Calculated properties

We ran r2SCAN meta-GGA on Sm3Li4Ge4 (space group Immm) and found that its absorptive part of the interband relative permittivity at 3 eV is 14 and its absorptive part of the interband relative permittivity at 5 eV is 9.5.
We ran r2SCAN meta-GGA on ScHf4Zr3N8 (space group R-3m) and found that its absorptive part of the interband relative permittivity at 0.5 eV is 90, its absorptive part of the interband relative permittivity at 0.75 eV is 22, its absorptive part of the interband relative permittivity at 1 eV is 8.2, its absorptive part of the interband relative permittivity at 1.25 eV is 3.9, its absorptive part of the interband relative permittivity at 1.5 eV is 2.2 and its absorptive part of the interband relative permittivity at 2 eV is 0.96.
We ran r2SCAN+rVV10 on CsCl-type SnTe and found that its absorptive part of the interband relative permittivity at 3 eV is 27 and its absorptive part of the interband relative permittivity at 5 eV is 2.9.
We ran r2SCAN meta-GGA on AlRu5Zr4 (space group P4/mmm) and found that its absorptive part of the interband relative permittivity at 0.5 eV is 23, its absorptive part of the interband relative permittivity at 0.75 eV is 20, its absorptive part of the interband relative permittivity at 1 eV is 21, its absorptive part of the interband relative permittivity at 1.25 eV is 25, its absorptive part of the interband relative permittivity at 1.5 eV is 24 and its absorptive part of the interband relative permittivity at 2 eV is 20.